First-principles data

Task: estimate the DFT (r2SCAN) result for the As vacancy at the As-core 30° Shockley partial in GaAs (F-43m, No. 216) (Burgers vector 1/6⟨112⟩, line along ⟨110⟩, glide plane (111), core structure: glide set, with its core atoms paired along the line, one defect per 16.0 Å of line) (remark: not checked against measurements; includes the potential of a charged line, which depends on the cell).
Answer: transition level above the bulk valence band (+1/-1, at the core) 0.14 eV